First-principles data

orthorhombic Be2 Cd1 Se4 Zn1 (space group Amm2); r²SCAN; lowest optical phonon at the zone centre (negative if imaginary): 50.57 cm⁻¹; mean electronic relative permittivity: 6.049; long-wavelength refractive index (mean over directions): 2.459
rhombohedral As1 Ga2 In3 N4 (space group R3m), under uniaxial strain of +0.75% in the [0001] direction; r²SCAN; lowest optical phonon at the zone centre (negative if imaginary): 45.24 cm⁻¹
tetragonal Mg1 Pt5 (space group P4/mmm); r²SCAN; lowest optical phonon at the zone centre (negative if imaginary): 47.12 cm⁻¹
tetragonal Sc1 Sn1 Zn2 (space group P4/mmm); LDA; lowest optical phonon at the zone centre (negative if imaginary): 94.92 cm⁻¹
tetragonal Cu1 P1 S3 (space group P4₂/mnm), under an applied pressure of 8 GPa; r²SCAN; lowest optical phonon at the zone centre (negative if imaginary): 50.13 cm⁻¹; mean electronic relative permittivity: 7.886; long-wavelength refractive index (mean over directions): 2.808
monoclinic Se6 Sn1 W2 (space group C2/m); rVV10; lowest optical phonon at the zone centre (negative if imaginary): 55.67 cm⁻¹
trigonal barium nitride hydride (space group P3̄m1); HISS+SOC; lowest optical phonon at the zone centre (negative if imaginary): 77.31 cm⁻¹
monoclinic Cd1 Cs1 Na1 O2 (space group C2/m); B3LYP; lowest optical phonon at the zone centre (negative if imaginary): 22.41 cm⁻¹
rhombohedral In3 O6 Sc1 (space group R3); r²SCAN; lowest optical phonon at the zone centre (negative if imaginary): 136.4 cm⁻¹; mean electronic relative permittivity: 4.362; long-wavelength refractive index (mean over directions): 2.088; birefringence (extraordinary less ordinary index): -0.061
trigonal Ba1 Li2 Sb2 Sr1 (space group P3̄m1); r²SCAN; lowest optical phonon at the zone centre (negative if imaginary): 71.03 cm⁻¹
ε-dititanium nitride, +1.5% uniaxial deformation along [110], cell otherwise fixed; r²SCAN; lowest optical phonon at the zone centre (negative if imaginary): 77.78 cm⁻¹
monoclinic Pb6 S1 Se5 (space group C2/m), +1% biaxial (100) strain at constant perpendicular cell length; GFN1-xTB (tight binding); lowest optical phonon at the zone centre (negative if imaginary): -85.14 cm⁻¹
hexagonal Cu2 W1 (space group P6/mmm), same cell size and shape as TiCu₂; BEEF-vdW; lowest optical phonon at the zone centre (negative if imaginary): 55.95 cm⁻¹
monoclinic As1 In4 P1 Sb2 (space group Cm), applied [010]–[100] shear of +3.6%; PBEsol (remark: doubtful: differences from other cells or methods may come from unequal k-meshes, smearings or other settings); lowest optical phonon at the zone centre (negative if imaginary): 32.67 cm⁻¹
cubic Cr1 Cu3 (space group Pm3̄m); PBEsol (remark: not the ground state); lowest optical phonon at the zone centre (negative if imaginary): 172.2 cm⁻¹
GeZr2S3Se3 (space group P3m1); rVV10; lowest optical phonon at the zone centre (negative if imaginary): 21.33 cm⁻¹
rhombohedral tetraarsenic triselenide (space group R3̄m); LDA (remark: doubtful: it relaxed to a cell whose proportions differ from the given one's by over 8%); lowest optical phonon at the zone centre (negative if imaginary): 45.77 cm⁻¹
trigonal Bi2 Mn2 Sr1 (space group P3̄m1); PBEsol (remark: not the ground state); lowest optical phonon at the zone centre (negative if imaginary): 41.38 cm⁻¹
monoclinic yttria, under uniaxial strain of +2.25% in the [100] direction; r²SCAN; lowest optical phonon at the zone centre (negative if imaginary): 93.20 cm⁻¹
LuBrI2 (space group P21/m), +1.5% biaxial strain in the (010) plane; r²SCAN+D3(BJ); lowest optical phonon at the zone centre (negative if imaginary): 26.89 cm⁻¹
trigonal Cl1 P1 Se1 (space group P3m1); r²SCAN+D3(BJ); lowest optical phonon at the zone centre (negative if imaginary): 89.98 cm⁻¹
Cu2Al (space group Cmc21); PBEsol; lowest optical phonon at the zone centre (negative if imaginary): 81.96 cm⁻¹
trigonal Mg1 Pt2 Si2 Sr1 (space group P3̄m1); PET-OMAD-S (machine-learned potential); lowest optical phonon at the zone centre (negative if imaginary): 79.03 cm⁻¹
rhombohedral In5 P2 Sb3 (space group R3m); PBEsol; lowest optical phonon at the zone centre (negative if imaginary): 26.01 cm⁻¹; lattice thermal conductivity across the c axis at 300 K: 8.683 W/(m K)
cubic palladium silicide (space group Fm3̄m); MACE-MPA-0 (machine-learned potential); lowest optical phonon at the zone centre (negative if imaginary): 174.4 cm⁻¹
rhombohedral Al2 In3 P1 Sb4 (space group R3m), under biaxial strain of +2% in the (0001) plane; PET-OMat-S (machine-learned potential); lowest optical phonon at the zone centre (negative if imaginary): 25.06 cm⁻¹
tetragonal Au2 Sr1 Zr1 (space group P4/mmm), same cell size and shape as SrZrPd₂; PET-OMat-S (machine-learned potential); lowest optical phonon at the zone centre (negative if imaginary): 66.07 cm⁻¹
Ti6In2N (space group Fm-3m); HSE06; lowest optical phonon at the zone centre (negative if imaginary): -166.0 cm⁻¹
trigonal Ba1 Ca2 O2 Se2 Sr1 (space group P3m1), same cell size and shape as BaSrCa₂O₂S₂; PBEsol; lowest optical phonon at the zone centre (negative if imaginary): 47.15 cm⁻¹
orthorhombic Pd1 V2 (space group Fmmm); PBEsol; lowest optical phonon at the zone centre (negative if imaginary): 76.32 cm⁻¹; electron-phonon coupling constant λ: 0.680; electrons' mean free path at 300 K: 2.960 nm
SrMg2Sn2 (space group I4/mmm), -1.2% uniaxial strain along [110]; HSE06; lowest optical phonon at the zone centre (negative if imaginary): 40.95 cm⁻¹
tetragonal Si2 Ti2 W1 (space group P4/mbm); HSE06; lowest optical phonon at the zone centre (negative if imaginary): 95.28 cm⁻¹